Crystal & Space group & Case & Method & Remark & Result \\
\hline
gallium nitride & - & Mo_i defect, charge +3, spin 3/2, about Cs symmetry, nucleus: Ga with 4 N at 1.91 to 2.02 Å, 2.81 Å from the atom with the most spin & r2SCAN on HSE06 geometries & the sign means little, as η is near 1 & CQ(⁶⁹Ga) 26.3 MHz \\
β-gallium oxide & C2/m, #12 & S_O–Zn_Ga center, charge 0, spin 1/2, on the Ga site with 4 O at a mean 1.84 Å and the O site with 3 Ga at a mean 1.91 Å, about Cs symmetry, nucleus: Ga with 5 O at 1.94 to 2.12 Å and 1 S at 2.32 Å, 2.32 Å from the atom with the most spin, mean of 2 alike & HSE06 hybrid DFT & this charge is never the stable one; the sign means little, as η is near 1 & CQ(⁶⁹Ga) -9.40 MHz; asymmetry of the EFG tensor 0.98 \\